{"compound": "CeIrAl4Si2", "space_group": "P4/mmm", "method": "r2SCAN", "electrons per atom (filled shells, Ce 5d)": 2.2, "band centre from the Fermi level (filled shells, Ce 5d) [eV]": -3.24, "electrons per atom (filled shells, Ce 4f)": 1.3, "band centre from the Fermi level (filled shells, Ce 4f) [eV]": -0.45, "electrons per atom (filled shells, Ir 5d)": 8.3, "band centre from the Fermi level (filled shells, Ir 5d) [eV]": -3.61}
{"compound": "FePO4·H2O", "space_group": "C2/c", "method": "r²SCAN+U", "mean electron mass [electron masses]": 38.00}
{"compound": "TaPt2Cu", "space_group": "Pmmn", "method": "r2SCAN", "bulk modulus [GPa]": 255}
{"compound": "Sc2Ru3Al", "space_group": "Cmmm", "method": "r2SCAN", "permittivity at 633 nm (ε1)": -0.23, "permittivity at 633 nm (ε2)": 7.6}